Calculated properties

At the B2GP-PLYP-D3(BJ)//ωB97X-D3(BJ) level, the gas-phase ion-pair formation e⁻ + C6H5I → C6H4I⁺ (SMILES Ic1[c]cccc1) + H⁻ + e⁻ (parent molecule: iodobenzene) (remark: not checked against measurements) shows a 0 K thermochemical threshold energy of 12.53 eV.
According to ωB97M-V//ωB97X-D3(BJ), the gas-phase dissociative electron attachment e⁻ + In(NMe2)3 → In(NMe2)2 + NMe2⁻ (remark: not checked against measurements) has a 0 K thermochemical threshold energy of 1.90 eV.
At the ωB97M-V//ωB97X-D3(BJ) level, Br⁻ formation from gaseous IrOBr₃ by electron-induced ion-pair dissociation, leaving IrOBr₂⁺ (remark: not checked against measurements) shows a 0 K thermochemical threshold energy of 7.85 eV.
According to r2SCAN-D4//ωB97X-D3(BJ), the gas-phase ion-pair formation e⁻ + CuCp(PH3) → Cu(PH3)⁺ + Cp⁻ + e⁻ (remark: not checked against measurements) has a 0 K thermochemical threshold energy of 8.05 eV.
At the B2GP-PLYP-D3(BJ)//ωB97X-D3(BJ) level, dissociative ionization of gas-phase PdOCl by electron impact to give PdO⁺ + Cl + 2e⁻ (remark: not checked against measurements) shows a 0 K thermochemical threshold energy of 12.08 eV.
At the r2SCAN-D4//ωB97X-D3(BJ) level, the gas-phase dissociative ionization e⁻ + TaCl2(NMe2) → TaCl(NMe2)⁺ + Cl + 2 e⁻ (remark: not checked against measurements; a ground state's spin is unsure) shows a 0 K thermochemical threshold energy of 11.42 eV.
According to CCSD(T)//ωB97X-D3(BJ), the gas-phase dipolar dissociation e⁻ + HfF(NH₃) → HfF⁻ + NH₃⁺ + e⁻ (remark: not checked against measurements) has a 0 K thermochemical threshold energy of 10.88 eV.
According to CCSD(T)//ωB97X-D3(BJ), the gas-phase dissociative electron attachment e⁻ + AlMe2(O2CH) → AlMe2⁻ + O2CH (remark: not checked against measurements) has a 0 K thermochemical threshold energy of 5.20 eV.
At the CCSD(T)//ωB97X-D3(BJ) level, the gas-phase dissociative ionization e⁻ + Ti(NMe2)(OH)2 → Ti(NMe2)(OH)⁺ + OH + 2 e⁻ (remark: not checked against measurements) shows a 0 K thermochemical threshold energy of 11.61 eV.
At the CCSD(T)//ωB97X-D3(BJ) level, the gas-phase dissociative ionization e⁻ + VO(NH2)3 → VO(NH2)2⁺ + NH2 + 2 e⁻ (remark: not checked against measurements; some of this molecule's thresholds have a large triples correction) shows a 0 K thermochemical threshold energy of 10.94 eV.
According to ωB97M-V//ωB97X-D3(BJ), the gas-phase dissociative electron attachment e⁻ + SnMe3(OCH2CF3) → SnMe3 + OCH2CF3⁻ (remark: not checked against measurements) has a 0 K thermochemical threshold energy of 1.30 eV.
At the PBE0-D3(BJ)//ωB97X-D3(BJ) level, the gas-phase ion-pair formation e⁻ + Te(iPr) → Te⁻ + iPr⁺ + e⁻ (remark: not checked against measurements; a structure keeps a stray imaginary mode) shows a 0 K thermochemical threshold energy of 7.52 eV.
At the CCSD(T)//ωB97X-D3(BJ) level, the dissociative ionization channel e⁻ + Li(O₂CH) → O₂CH⁺ + Li + 2e⁻ (gas phase, rearranged cation) (remark: not checked against measurements) shows a 0 K thermochemical threshold energy of 12.88 eV.
According to ωB97M-V//ωB97X-D3(BJ), the gas-phase dissociative ionization e⁻ + BF3(thf) → BF3⁺ + THF + 2 e⁻ (thf: tetrahydrofuran) (remark: not checked against measurements) has a 0 K thermochemical threshold energy of 15.95 eV.
According to ωB97M-V//ωB97X-D3(BJ), the gas-phase dissociative electron attachment e⁻ + AsH(OMe) → As(OMe)⁻ + H (remark: not checked against measurements) has a 0 K thermochemical threshold energy of 1.96 eV.
At the B2GP-PLYP-D3(BJ)//ωB97X-D3(BJ) level, the gas-phase ion-pair formation e⁻ + Si(iPr)4 → Si(iPr)3⁺ + iPr⁻ + e⁻ (remark: not checked against measurements) shows a 0 K thermochemical threshold energy of 9.63 eV.
According to PBE0-D3(BJ)//ωB97X-D3(BJ), dissociative electron ionisation of an isolated CF₃CH₂I molecule giving neutral CH₂ICF₂, F⁺ and 2 outgoing electrons (parent molecule: 1,1,1-trifluoro-2-iodoethane) has a 0 K thermochemical threshold energy of 22.42 eV.
According to B2GP-PLYP-D3(BJ)//ωB97X-D3(BJ), the gas-phase ion-pair formation e⁻ + Hf(OMe)4(OH2) → Hf(OMe)4⁻ + H2O⁺ + e⁻ (remark: not checked against measurements) has a 0 K thermochemical threshold energy of 13.72 eV.
According to ωB97M-V//ωB97X-D3(BJ), the gas-phase dissociative electron attachment e⁻ + SnH2Et2 → SnHEt2 + H⁻ (remark: not checked against measurements) has a 0 K thermochemical threshold energy of 2.46 eV.
At the CCSD(T)//ωB97X-D3(BJ) level, the gas-phase dissociative electron attachment e⁻ + SbCl2(OEt) → SbCl(OEt)⁻ + Cl (remark: not checked against measurements) shows a 0 K thermochemical threshold energy of 2.01 eV.
According to B2GP-PLYP-D3(BJ)//ωB97X-D3(BJ), the gas-phase dissociative ionization e⁻ + GeMe3(dmae) → GeMe2(dmae)⁺ + CH3 + 2 e⁻ (dmae: 2-dimethylaminoethoxo) (remark: not checked against measurements) has a 0 K thermochemical threshold energy of 7.64 eV.
According to B2GP-PLYP-D3(BJ)//ωB97X-D3(BJ), the gas-phase dissociative electron attachment e⁻ + Ta(vinyl)F4 → Ta(vinyl)F3⁻ + F (remark: not checked against measurements) has a 0 K thermochemical threshold energy of 4.88 eV.
At the ωB97M-V//ωB97X-D3(BJ) level, the gas-phase dissociative ionization e⁻ + Hf(MeCp)(NMe2) → Hf(NMe2)⁺ + MeCp + 2 e⁻ (remark: not checked against measurements; a ground state's spin is unsure; spin-contaminated) shows a 0 K thermochemical threshold energy of 10.03 eV.
At the ωB97M-V//ωB97X-D3(BJ) level, the gas-phase DEA pathway of PdO(OH) with PdO⁻ as the ionic fragment and OH as the neutral fragment (remark: not checked against measurements) shows a 0 K thermochemical threshold energy of 1.12 eV.